{"formula": "triclinic Bi2TaO5", "sg": "No. 2", "xc": "r2SCAN+rVV10", "ρ_calc [g/cm^3]": 9.37, "signed distance to the hull of all other phases (positive above) [meV atom⁻¹]": 57, "cohesive energy of the solid [eV per atom]": 5.55, "total density of states (TDOS) at E_F [per eV per atom]": 0.03}
{"formula": "trigonal AlTiN", "sg": "No. 156", "xc": "r2SCAN meta-GGA", "V/N [Å³/atom]": 12.2}
{"formula": "monoclinic LiBaBiIrO6", "sg": "No. 8", "xc": "HSE06 hybrid DFT", "remark": "the magnetic order is undecided", "site magnetic moment (max.) [μ_B]": 1.07, "J_s [T]": 0.00, "energy by which FM order is favored over the best competing order [meV per magnetic atom]": -25}
{"formula": "monoclinic HfSn3", "sg": "No. 10", "xc": "r2SCAN meta-GGA", "V/N [Å³/atom]": 26.5}
{"formula": "NiMoO4", "sg": "I41md", "xc": "r2SCAN+U", "V/N [Å³/atom]": 10.8}
{"formula": "YbFeO3", "sg": "R3c", "xc": "r2SCAN meta-GGA", "largest altermagnetic band splitting [eV]": 0.17, "average altermagnetic (AM) splitting of opposite-spin bands [eV]": 0.020, "E(lowest non-altermagnetic order) − E(lowest altermagnetic order) [meV per magnetic atom]": 39.4}
{"formula": "tetragonal MnFe2CoPt4", "sg": "No. 123", "xc": "r2SCAN meta-GGA", "shear modulus G [GPa]": 95, "tensile modulus [GPa]": 248}
{"formula": "AgGaSn2Bi4", "sg": "Cm", "xc": "r2SCAN+rVV10", "signed distance to the hull of all other phases (positive above) [meV atom⁻¹]": 19}